Calculated properties

An O atom (bonded to 2 In, 1 Ga and 1 Zn; 3.52 Å from the defect) at an O vacancy (charge 0; the missing O was bonded to 2 In, 1 Ga and 1 Zn; nearest metals Zn at 1.8 Å, In at 1.9 Å, In at 2.7 Å, Ga at 3.3 Å and Ga at 3.5 Å) in InGaZnO4 quenched into the amorphous state at 270 K ps⁻¹ was studied in r²SCAN (remark: not checked against measurements; a learned potential made the glass; includes a lasting rearrangement of the glass; with the core hole its sign may differ), where its ΔEB(O 1s, initial state) with respect to the pristine-film O average equals 0.22 eV and its change in the atom's initial-state O 1s binding energy on introducing the defect equals -0.42 eV.